Simulation summary

According to r²SCAN+rVV10, the (100) surface of CrGeO4 in I41md (9.3 Å film) has a total magnetic moment per atom of 0.3 Bohr magnetons per atom.
At the HISS level, Ta_W in CuRuW₂Nb₄ in R3̄m (on 1 of 8 sublattice sites) shows an electronic density of states near the Fermi level (within about 0.4 eV) of 0.386 states/eV per atom.